DFT results

## Ca2Ni4AlSn3 (P-4m2, No. 115)
r2SCAN results
nearest neighbours (Ni–Al): 2.51 Å
nearest neighbours (Ni–Sn): 2.51 Å
nearest neighbours (Ca–Sn): 3.26 Å

## Hf2TiNi3PdAs4 (Pm, No. 6)
r2SCAN results
nearest neighbours (Ni–As): 2.32 Å
nearest neighbours (Pd–As): 2.51 Å
nearest neighbours (Hf–As): 2.59 Å
nearest neighbours (Ti–As): 2.64 Å

## HfZrPd4Al2 (P-6m2, No. 187)
r2SCAN results
nearest neighbours (Pd–Al): 2.57 Å
nearest neighbours (Hf–Pd): 2.84 Å
nearest neighbours (Zr–Pd): 2.85 Å

## Ba6Cu2Al (Immm, No. 71)
r2SCAN results
nearest neighbours (Cu–Cu): 2.43 Å
nearest neighbours (Ba–Cu): 3.31 Å
nearest neighbours (Ba–Al): 3.55 Å

## C5H9ClI5N5O (P-1, No. 2)
r²SCAN+rVV10 results
nearest neighbours (H–O): 0.97 Å
nearest neighbours (H–N): 1.02 Å
nearest neighbours (C–H): 1.08 Å
nearest neighbours (C–N): 1.31 Å
nearest neighbours (H–Cl): 1.98 Å
nearest neighbours (I–I): 2.80 Å

## Mn3Al10 (P63/mmc)
r2SCAN results
nearest neighbours (Mn–Al): 2.44 Å
nearest neighbours (Al–Al): 2.70 Å

## Nb2RuPd (P4/mmm, No. 123)
r2SCAN results
nearest neighbours (Nb–Ru): 2.72 Å
nearest neighbours (Pd–Pd): 2.89 Å

## FeCH3PO3·H2O (P21)
r²SCAN+rVV10 results
nearest neighbours (H–O): 0.97 Å
nearest neighbours (H–C): 1.09 Å
nearest neighbours (P–O): 1.51 Å
nearest neighbours (Fe–O): 2.00 Å

## YNi2RuB (P4/mmm)
r2SCAN results
nearest neighbours (Ni–B): 2.00 Å
nearest neighbours (Ru–B): 2.07 Å
nearest neighbours (Y–Ru): 2.82 Å

## Ti6NbIn (Pm-3, No. 200)
r2SCAN results
nearest neighbours (Ti–Ti): 2.60 Å
nearest neighbours (Ti–Nb): 2.92 Å
nearest neighbours (Ti–In): 2.93 Å

## Rb5Np2F12 (C2/m, No. 12)
r2SCAN results
nearest neighbours (Np–F): 2.28 Å
nearest neighbours (Rb–F): 2.71 Å

## Cs2RbNpCl6 (P21/c)
r²SCAN+U results
nearest neighbours (Np–Cl): 2.75 Å
nearest neighbours (Rb–Cl): 3.20 Å
nearest neighbours (Cs–Cl): 3.50 Å

## Ca3AgGe3 (C2/m)
r2SCAN results
nearest neighbours (Ge–Ge): 2.48 Å
nearest neighbours (Ag–Ge): 2.64 Å
nearest neighbours (Ca–Ge): 3.10 Å
nearest neighbours (Ca–Ag): 3.14 Å

## BaMg9Zn2 (I4_1/amd, No. 141)
r2SCAN results
nearest neighbours (Mg–Zn): 2.89 Å
nearest neighbours (Ba–Mg): 3.76 Å

## Er2SiO5 (P2_1/c, No. 14)
r2SCAN results
nearest neighbours (Si–O): 1.59 Å
nearest neighbours (Er–O): 2.20 Å

## Na5CmO5 (C2/m)
r2SCAN results
nearest neighbours (Cm–O): 2.09 Å
nearest neighbours (Na–O): 2.24 Å

## Ti4N3 (I4/mmm, No. 139)
r2SCAN results
nearest neighbours (Ti–N): 2.00 Å

## Sr2Au4GeSb3 (P-4m2, No. 115)
r²SCAN+rVV10 results
nearest neighbours (Au–Sb): 2.66 Å
nearest neighbours (Au–Ge): 2.74 Å
nearest neighbours (Sr–Sb): 3.51 Å

## Sr3CaPt (C2/c, No. 15)
r²SCAN+rVV10 results
nearest neighbours (Ca–Pt): 2.84 Å
nearest neighbours (Sr–Pt): 2.94 Å

## Cu2AlSeS2 (Cc)
r2SCAN results
nearest neighbours (Cu–S): 2.24 Å
nearest neighbours (Al–S): 2.25 Å
nearest neighbours (Cu–Se): 2.36 Å

## SrPtCl6 (C2/c)
r²SCAN+rVV10 results
nearest neighbours (Pt–Cl): 2.33 Å
nearest neighbours (Sr–Cl): 2.97 Å

## SrCdBiF (P4/nmm)
r²SCAN+rVV10 results
nearest neighbours (Sr–F): 2.55 Å
nearest neighbours (Cd–Bi): 2.98 Å

## Gd7Pd3 (P6_3mc, No. 186)
r2SCAN results
nearest neighbours (Gd–Pd): 2.89 Å

## NaInSn (P6_3mc, No. 186)
r2SCAN results
nearest neighbours (In–Sn): 2.94 Å
nearest neighbours (Na–In): 3.19 Å

## LaCo2B2C (I4/mmm, No. 139)
r2SCAN results
nearest neighbours (B–C): 1.50 Å
nearest neighbours (Co–B): 2.14 Å
nearest neighbours (La–C): 2.62 Å

## YbAg2 (Imma, No. 74)
r2SCAN results
nearest neighbours (Ag–Ag): 2.72 Å
nearest neighbours (Yb–Ag): 3.18 Å

## C4H10ClF2N (P2_1/c, No. 14)
r²SCAN+rVV10 results
nearest neighbours (H–N): 1.04 Å
nearest neighbours (C–H): 1.09 Å
nearest neighbours (C–F): 1.41 Å
nearest neighbours (H–Cl): 2.03 Å

## RbKSeS (P3m1, No. 156)
r²SCAN+rVV10 results
nearest neighbours (Se–S): 2.29 Å
nearest neighbours (K–S): 3.16 Å
nearest neighbours (Rb–S): 3.44 Å

## Cs3TlPu2Cl9 (C2/m, No. 12)
r²SCAN+U results
nearest neighbours (Pu–Cl): 2.72 Å
nearest neighbours (Tl–Cl): 3.06 Å
nearest neighbours (Cs–Cl): 3.62 Å

## CsRb2UF6 (R3, No. 146)
r²SCAN+U results
nearest neighbours (U–F): 2.33 Å
nearest neighbours (Rb–F): 2.73 Å
nearest neighbours (Cs–F): 2.92 Å

## TaFe3Ni12 (P4/mmm, No. 123)
r2SCAN results
nearest neighbours (Fe–Ni): 2.46 Å
nearest neighbours (Ni–Ni): 2.49 Å
nearest neighbours (Ta–Ni): 2.51 Å

## K2SrCdBiSb (Pmc2_1, No. 26)
r²SCAN+rVV10 results
nearest neighbours (Cd–Sb): 3.00 Å
nearest neighbours (Cd–Bi): 3.01 Å
nearest neighbours (K–Sb): 3.39 Å
nearest neighbours (Sr–Bi): 3.39 Å
nearest neighbours (K–Bi): 3.40 Å